Computed values

According to AM05, orthorhombic HfSiO4 (hafnium silicate) (Cmmm) (+2.4% biaxial strain in the (001) plane) has a theoretical smallest direct gap of 1.703 eV. According to LDA (VWN), trigonal Zr2HfS3Se3 (P3m1) has a directionally averaged hole effective mass (harmonic mean) of 0.275 m_0. According to RPBE, hexagonal CsTiCl3 (cesium titanium trichloride) (P6_3/mmc) (remark: doubtful) has a net magnetic moment μ of 0.24 μ_B/atom. At the DFT-PBE level, RuPt2 (Immm) shows a cell volume per atom of 15.0 Å³/atom. At the GLLB-SC level, O3-sodium cobalt oxide shows a theoretical band-gap energy of 2.46 eV. At the PET-OMat-S (machine-learned potential) level, orthorhombic TaTlS3 (Pnma) (+0.75% uniaxial strain along [100]) shows an E(ε) − E(0) of 0.131 meV/atom and a uniaxial stress (+ tensile, − compressive) of 0.176 GPa. According to DFT-PBEsol, tetragonal Zr2CrN3 (I4/mmm) (remark: doubtful: it includes the strain energy of another functional's geometry) has a ΔHf of -1.45 eV/atom. At the DFT-PBE level, ScTi6W (P-6m2) shows a ΔHf of 0.11 eV/atom. According to EAM (force field), fcc copper (-0.8% uniaxial strain along [110]) has an E(ε) − E(0) of 0.313 meV/atom and a uniaxial stress (+ tensile, − compressive) of -1.080 GPa. At the DFT-PBEsol level, CdZn3S3Se (R3m) (-1% uniaxial strain along [0001]) (remark: without LO-TO splitting) shows a highest-frequency Γ mode without LO–TO splitting of 308 1/cm. According to RPBE, hexagonal Si3P4 (P6_3/m) (at 2 GPa) has a cell volume per atom of 21.5 Å³/atom. At the optB88-vdW level, Zr2Ti2Si3Ge (Pm) shows a theoretical band-gap energy of 0.00 eV.